Calculated properties

According to PBEsol on r2SCAN+rVV10 geometries, a shorted capacitor of tetragonal (P42/nmc) HfO2 (100) between W(110) electrodes (8 cation planes thick, clamped to the polar phase's lattice, pseudocubic indices, fourfold axis in the plane along the polar phase's long axis, bcc W strained to fit the film, abrupt single-domain model) (remark: the same calculation in HSE06 missed its lab check) has an electron injection barrier (average of top and bottom contacts) of 1.15 eV and a valence band offset to the electrode Fermi level, averaged over both interfaces of 3.38 eV.